## InSbS$_2$Se (P2$_1$/m), nanosheet, 1L
rVV10 results
cleavage energy: 0.51 J/m2

## ordered WSe$_{0.5}$Te$_{1.5}$ (Cm), nanosheet, 1L
r2SCAN+rVV10 results
cleavage energy: 0.37 J/m2